Simulation summary

At the DFT (r2SCAN) level, Cu5Ni2La5 in C2/m, No. 12 shows an electrons per atom (filled shells, La 5d) of 2.4, a band centre from the Fermi level (filled shells, La 5d) of -2.02 eV, an electrons per atom (filled shells, La 4f) of 0.2, a band centre from the Fermi level (filled shells, La 4f) of -1.70 eV, an electrons per atom (filled shells, Ni 3d) of 8.9 and a band centre from the Fermi level (filled shells, Ni 3d) of -1.70 eV. According to DFT (r2SCAN), CoCaN in P4/mmm, No. 123 has a quadrupole coupling size (Co) of 5.96 MHz, a highest NQR line (Co) of 1.28 MHz, a field gradient Vzz (N) of -2.49 ×10²¹ V/m², a field gradient's asymmetry (N) of 0.00, a quadrupole coupling size (N) of 1.23 MHz and a highest NQR line (N) of 0.923 MHz. According to DFT (r2SCAN), RbPuS4 in P4/nbm has a calculated band gap of 0.41 eV. At the DFT (r2SCAN) level, AuZr2O2 in I4/mmm shows a formation energy of -2.37 eV/atom. According to DFT (r2SCAN), CoVS2 in Pnma has a resistivity times mean free path along worst axis of 323 ×10⁻¹⁶ Ω m² and a spin polarisation of current of 54 %. At the r²SCAN+U shifted to the HSE06 gap level, Ta3V(PO4)6 in P1 shows a refractive index at long wavelengths of 1.70, an electronic permittivity of 2.90, a refractive index at 589 nm of 1.73, a birefringence at long wavelengths of 0.010, a birefringence at 589 nm of 0.011 and a Abbe number of 37. According to DFT (r2SCAN), BiYO2F2 in P-4m2, No. 115 has a field gradient Vzz (Y) of 0.78 ×10²¹ V/m², a field gradient's asymmetry (Y) of 0.00, a field gradient Vzz (Bi) of 4.41 ×10²¹ V/m², a field gradient's asymmetry (Bi) of 0.00, a quadrupole coupling size (Bi) of 45.0 MHz and a highest NQR line (Bi) of 7.50 MHz. According to r²SCAN+rVV10, C11H14Ag2I3NS2 in P-1, No. 2 has an elastic constant (C24) of -2.4 GPa, an elastic constant (C25) of 2.6 GPa, an elastic constant (C26) of -0.7 GPa, an elastic constant (C34) of 1.1 GPa, an elastic constant (C35) of 1.5 GPa and an elastic constant (C36) of -2.1 GPa. According to DFT (r2SCAN), Rh6YbAs4 in P-6m2, No. 187 has a mean Bader charge (Yb) of 1.49 e, a mean Bader charge (Rh) of -0.20 e and a mean Bader charge (As) of -0.07 e. According to DFT (r2SCAN), OsScRa2O6 in Fm-3m, No. 225 has a distance to the next valence band of its spin of 0.32 eV. According to DFT (r2SCAN), V12Au3Al in Pmmm has a plasma frequency of 1.50 eV, a rms Fermi velocity of 1.12 ×10⁵ m/s, a resistivity times mean free path of 27.2 ×10⁻¹⁶ Ω m², a lowest plasma frequency of 1.24 eV, a highest plasma frequency of 1.62 eV and a resistivity times mean free path along best axis of 23.5 ×10⁻¹⁶ Ω m². At the r²SCAN+U+rVV10 level, Mn3Na2Br6Cl2 in R-3m, No. 166 shows a mean Bader basin volume (Na) of 9.9 Å³, a mean Bader basin volume (Mn) of 12.0 Å³, a mean Bader basin volume (Br) of 36.9 Å³ and a mean Bader basin volume (Cl) of 31.0 Å³.